formula & symmetry & system & functional & remark & result \\
\hline
TaNb$_2$C$_3$ & Cm & - & MACE-MPA-0 (machine-learned potential) & - & Voigt–Reuss–Hill shear modulus 84.05 GPa; modulus of elasticity (Hill average) 231.8 GPa; ω$_{max}$(Γ) of the simulation cell 495.3 cm⁻¹ \\
Si$_3$GeSn$_2$ & Cm & - & GFN1-xTB (tight binding) & - & Voigt–Reuss–Hill shear modulus 26.91 GPa; modulus of elasticity (Hill average) 72.08 GPa; Poisson's ratio (Hill) 0.339; theoretical Vickers hardness (H$_v$, empirical model) 4.063 GPa; polycrystalline P-wave velocity 5.053 km/s; polycrystalline transverse sound velocity 2.492 km/s \\
W$_4$S$_4$Se$_3$Te & Pm & - & PET-OMAD-S+D3(BJ) (machine-learned potential) & - & Voigt–Reuss–Hill shear modulus 51.04 GPa; modulus of elasticity (Hill average) 126.0 GPa; ω$_{max}$(Γ) of the simulation cell 419.3 cm⁻¹; Poisson's ratio (Hill) 0.234 \\
Fe2CuNi & P4/mmm & - & MACE-MPA-0 (machine-learned potential) & - & Voigt–Reuss–Hill shear modulus 71.27 GPa; modulus of elasticity (Hill average) 188.0 GPa; elastic stiffness constant C$_{11}$ 298.7 GPa; elastic stiffness constant C$_{12}$ 74.70 GPa; elastic stiffness constant C$_{13}$ 138.2 GPa; elastic stiffness constant C$_{33}$ 260.8 GPa \\
KSnSb & P6$_3$mc & - & PET-OMAD-S (machine-learned potential) & - & Voigt–Reuss–Hill shear modulus 12.64 GPa; modulus of elasticity (Hill average) 31.84 GPa; elastic stiffness constant C$_{11}$ 40.21 GPa; elastic stiffness constant C$_{12}$ 15.26 GPa; elastic stiffness constant C$_{13}$ 13.92 GPa; elastic stiffness constant C$_{33}$ 32.85 GPa \\
BaAgBi & P6$_3$/mmc & - & DFT-PBE & - & Voigt–Reuss–Hill shear modulus 20.91 GPa; modulus of elasticity (Hill average) 51.87 GPa; elastic stiffness constant C$_{11}$ 76.72 GPa; elastic stiffness constant C$_{12}$ 29.09 GPa; elastic stiffness constant C$_{13}$ 15.30 GPa; elastic stiffness constant C$_{33}$ 43.37 GPa \\
BaAuBi & P63/mmc & - & DFT (r2SCAN) & - & Voigt–Reuss–Hill shear modulus 24.18 GPa; modulus of elasticity (Hill average) 61.29 GPa; elastic stiffness constant C$_{11}$ 99.44 GPa; elastic stiffness constant C$_{12}$ 47.05 GPa; elastic stiffness constant C$_{13}$ 19.41 GPa; elastic stiffness constant C$_{33}$ 54.21 GPa \\
YRhAs & I41md & - & PET-OMat-S (machine-learned potential) & - & Voigt–Reuss–Hill shear modulus 26.68 GPa; modulus of elasticity (Hill average) 74.14 GPa; elastic stiffness constant C$_{11}$ 123.6 GPa; elastic stiffness constant C$_{12}$ 90.66 GPa; elastic stiffness constant C$_{13}$ 111.8 GPa; elastic stiffness constant C$_{33}$ 172.9 GPa \\
Mg6O4SeS & P-3m1 & 1 + 1 superlattice & SevenNet-l3i5 (machine-learned potential) & - & Voigt–Reuss–Hill shear modulus 42.90 GPa; modulus of elasticity (Hill average) 114.7 GPa; elastic stiffness constant C$_{11}$ 182.6 GPa; elastic stiffness constant C$_{12}$ 111.0 GPa; elastic stiffness constant C$_{13}$ 69.44 GPa; elastic stiffness constant C$_{33}$ 195.3 GPa \\
Al2Ga2P2AsSb & P-4 & 2 + 2 superlattice & PET-OMat-S (machine-learned potential) & - & Voigt–Reuss–Hill shear modulus 39.80 GPa; modulus of elasticity (Hill average) 99.04 GPa; Poisson's ratio (Hill) 0.244; theoretical Vickers hardness (H$_v$, empirical model) 6.009 GPa; polycrystalline P-wave velocity 5.438 km/s; polycrystalline transverse sound velocity 3.163 km/s \\
VGeO4 & P-421m & 2 + 2 superlattice & SevenNet-0 (machine-learned potential) & - & Voigt–Reuss–Hill shear modulus 79.44 GPa; modulus of elasticity (Hill average) 211.7 GPa; Poisson's ratio (Hill) 0.332; polycrystalline P-wave velocity 7.825 km/s; polycrystalline transverse sound velocity 3.921 km/s; Debye temperature from elastic wave velocities 606.8 K \\
tetragonal Sn2Pb2TeSSe2 & P4/mmm, #123 & 1 + 1 superlattice & PET-OMat-S (machine-learned potential) & - & Voigt–Reuss–Hill shear modulus 21.74 GPa; modulus of elasticity (Hill average) 56.37 GPa; elastic stiffness constant C$_{11}$ 73.16 GPa; elastic stiffness constant C$_{12}$ 48.64 GPa; elastic stiffness constant C$_{13}$ 14.83 GPa; elastic stiffness constant C$_{33}$ 112.2 GPa \\
Mn$_2$CoNiSi$_2$ & P$\bar{3}$m1 & 2 + 2 superlattice & PET-OMat-S (machine-learned potential) & - & Voigt–Reuss–Hill shear modulus 79.11 GPa; modulus of elasticity (Hill average) 206.2 GPa \\
HfVSiGe & Pmm2 & - & MACE-MPA-0 (machine-learned potential) & doubtful: it relaxed to a cell whose proportions differ from the given one's by over 8% & Voigt–Reuss–Hill shear modulus 43.78 GPa; modulus of elasticity (Hill average) 116.4 GPa; ω$_{max}$(Γ) of the simulation cell 297.6 cm⁻¹; Poisson's ratio (Hill) 0.330; polycrystalline P-wave velocity 4.555 km/s; polycrystalline transverse sound velocity 2.297 km/s \\
GeCAs$_2$O & Cc & - & MACE-MPA-0 (machine-learned potential) & - & Voigt–Reuss–Hill shear modulus 16.37 GPa; modulus of elasticity (Hill average) 42.52 GPa; ω$_{max}$(Γ) of the simulation cell 961.1 cm⁻¹; Poisson's ratio (Hill) 0.299; polycrystalline P-wave velocity 3.502 km/s; polycrystalline transverse sound velocity 1.876 km/s \\
BaSrCl$_4$ & Pmmn & 2 + 2 superlattice & DFT-PBE & - & Voigt–Reuss–Hill shear modulus 12.08 GPa; modulus of elasticity (Hill average) 32.18 GPa; Poisson's ratio (Hill) 0.332; polycrystalline P-wave velocity 3.845 km/s; polycrystalline transverse sound velocity 1.928 km/s; Debye temperature from elastic wave velocities 204.4 K \\
CuIr & P4/nmm & 2 + 2 superlattice & PET-OMAD-S (machine-learned potential) & - & Voigt–Reuss–Hill shear modulus 128.2 GPa; modulus of elasticity (Hill average) 326.5 GPa; Poisson's ratio (Hill) 0.273; polycrystalline P-wave velocity 4.990 km/s; polycrystalline transverse sound velocity 2.789 km/s; Debye temperature from elastic wave velocities 394.4 K \\
Re6GaIr & P4/nmm & 2 + 2 superlattice & PET-OMat-S (machine-learned potential) & - & Voigt–Reuss–Hill shear modulus 92.91 GPa; modulus of elasticity (Hill average) 250.0 GPa; Poisson's ratio (Hill) 0.346; polycrystalline P-wave velocity 4.550 km/s; polycrystalline transverse sound velocity 2.210 km/s; Debye temperature from elastic wave velocities 299.5 K \\
HfZrSiGeO$_8$ & I$\bar{4}$ & 1 + 1 superlattice & SevenNet-l3i5 (machine-learned potential) & - & Voigt–Reuss–Hill shear modulus 86.18 GPa; modulus of elasticity (Hill average) 228.7 GPa; elastic stiffness constant C$_{11}$ 373.5 GPa; elastic stiffness constant C$_{12}$ 178.0 GPa; elastic stiffness constant C$_{13}$ 147.3 GPa; elastic stiffness constant C$_{33}$ 307.7 GPa \\
KNaTaNbO6 & R3 & 1 + 1 superlattice & SevenNet-l3i5 (machine-learned potential) & - & Voigt–Reuss–Hill shear modulus 29.23 GPa; modulus of elasticity (Hill average) 81.87 GPa; elastic stiffness constant C$_{11}$ 228.9 GPa; elastic stiffness constant C$_{12}$ 107.2 GPa; elastic stiffness constant C$_{13}$ 86.52 GPa; elastic stiffness constant C$_{33}$ 214.4 GPa \\
CoPd$_2$Ni$_2$ & R3m & - & PET-OMat-S (machine-learned potential) & - & Voigt–Reuss–Hill shear modulus 76.21 GPa; modulus of elasticity (Hill average) 200.5 GPa; elastic stiffness constant C$_{11}$ 301.7 GPa; elastic stiffness constant C$_{12}$ 132.3 GPa; elastic stiffness constant C$_{13}$ 108.9 GPa; elastic stiffness constant C$_{33}$ 325.5 GPa \\
NiAgCu$_2$ & I4/mmm & - & SevenNet-0 (machine-learned potential) & - & Voigt–Reuss–Hill shear modulus 26.29 GPa; modulus of elasticity (Hill average) 73.86 GPa; elastic stiffness constant C$_{11}$ 152.0 GPa; elastic stiffness constant C$_{12}$ 126.1 GPa; elastic stiffness constant C$_{13}$ 118.1 GPa; elastic stiffness constant C$_{33}$ 141.1 GPa \\
Na2TaNbO6 & R3 & - & SevenNet-0 (machine-learned potential) & - & Voigt–Reuss–Hill shear modulus 51.44 GPa; modulus of elasticity (Hill average) 133.7 GPa; elastic stiffness constant C$_{11}$ 199.2 GPa; elastic stiffness constant C$_{12}$ 70.42 GPa; elastic stiffness constant C$_{13}$ 69.25 GPa; elastic stiffness constant C$_{33}$ 184.6 GPa \\
Zn$_2$AlInP$_2$S$_2$ & R3m & 1 + 1 superlattice & SevenNet-l3i5 (machine-learned potential) & - & Voigt–Reuss–Hill shear modulus 27.94 GPa; modulus of elasticity (Hill average) 73.17 GPa; elastic stiffness constant C$_{11}$ 101.8 GPa; elastic stiffness constant C$_{12}$ 40.33 GPa; elastic stiffness constant C$_{13}$ 40.90 GPa; elastic stiffness constant C$_{33}$ 131.5 GPa \\